Computed values

crystal & symmetry & functional & result \\
\hline
AlMnRhTi & #119 & r²SCAN & occupation n_3p per Al atom 2.7; aluminum 3p band centre (filled states only, valence band top at zero) -3.31 eV \\
Bi$_2$IrO$_6$ & #7 & r²SCAN & occupation n_2p per O atom 4.9; barycentre of the filled part of the O 2p band referenced to the Fermi energy -3.39 eV \\
AlMg$_3$Pt$_{12}$ & #123 & r²SCAN & occupation n_5d per Pt atom 9.0; barycentre of the filled part of the Pt 5d band referenced to the Fermi energy -3.39 eV; occupation n_3p per Al atom 2.1; barycentre of the filled part of the Al 3p band referenced to the Fermi energy -5.03 eV \\
Sc2O2Se & P-3m1 & r²SCAN & occupation n_3d per Sc atom 1.3; scandium 3d band centre (filled states only, valence band top at zero) -4.15 eV; occupation n_2p per O atom 5.0; oxygen 2p band centre (filled states only, valence band top at zero) -4.53 eV; occupation n_4p per Se atom 4.8; selenium 4p band centre (filled states only, valence band top at zero) -2.55 eV \\
GaIrNi & #12 & r²SCAN & occupation n_4p per Ga atom 2.3; barycentre of the filled part of the Ga 4p band referenced to the Fermi energy -4.62 eV \\
Cs2AgInAt6 & Fm-3m & r2SCAN+rVV10 & occupation n_5p per In atom 1.7; barycentre of the filled part of the In 5p band referenced to the Fermi energy -5.03 eV; occupation n_6p per At atom 5.4; barycentre of the filled part of the At 6p band referenced to the Fermi energy -1.49 eV \\
BaWN3 & P1 & r²SCAN & occupation n_5p per Ba atom 6.0; barium 5p band centre (filled states only, valence band top at zero) -12.49 eV; occupation n_5d per W atom 3.7; tungsten 5d band centre (filled states only, valence band top at zero) -4.01 eV; occupation n_2p per N atom 4.0; nitrogen 2p band centre (filled states only, valence band top at zero) -3.25 eV \\
Tl4UTe5 & I4/m & r2SCAN+rVV10 & occupation n_6s per Tl atom 1.8; barycentre of the filled part of the Tl 6s band referenced to the Fermi energy -4.93 eV; occupation n_6p per Tl atom 1.3; occupation n_6d per U atom 2.4; occupation n_5f per U atom 2.9; barycentre of the filled part of the U 5f band referenced to the Fermi energy -0.95 eV \\
AgAl$_2$Sc$_4$Zn & #166 & r²SCAN & occupation n_3d per Sc atom 1.9; barycentre of the filled part of the Sc 3d band referenced to the Fermi energy -1.70 eV; occupation n_4d per Ag atom 9.7; barycentre of the filled part of the Ag 4d band referenced to the Fermi energy -5.32 eV; occupation n_3d per Zn atom 9.9; barycentre of the filled part of the Zn 3d band referenced to the Fermi energy -7.36 eV \\
In$_2$SnY & #123 & r²SCAN & occupation n_5s per Sn atom 1.4; barycentre of the filled part of the Sn 5s band referenced to the Fermi energy -7.22 eV; occupation n_5p per Sn atom 2.5; barycentre of the filled part of the Sn 5p band referenced to the Fermi energy -3.04 eV \\
AsRhY & #62 & r²SCAN & occupation n_4p per As atom 3.7; barycentre of the filled part of the As 4p band referenced to the Fermi energy -4.04 eV \\
ordered W$_{0.5}$Mo$_{0.5}$Se$_2$ & #164 & r2SCAN+rVV10 & occupation n_5d per W atom 5.0; tungsten 5d band centre (filled states only, valence band top at zero) -3.17 eV; occupation n_4d per Mo atom 5.2; molybdenum 4d band centre (filled states only, valence band top at zero) -3.07 eV; occupation n_4p per Se atom 4.2; selenium 4p band centre (filled states only, valence band top at zero) -3.66 eV \\